[MACE-MPA-0 (machine-learned potential)] RbGaGeCl6 (P312): formation energy = -1.3 eV/atom